Computed values

Task: estimate the PBEsol on rescaled r²SCAN geometries result for a free-standing 1.12 nm thick (111) film of RuAl (Pm-3m) (13 atomic layers, both faces Al-terminated, with 6.5 F atoms/nm² adsorbed in an ordered layer on the top face) (remark: not checked against measurements).
Answer: adsorption energy per F atom relative to ½ F₂ (negative = bound, no ZPE) -4.03 eV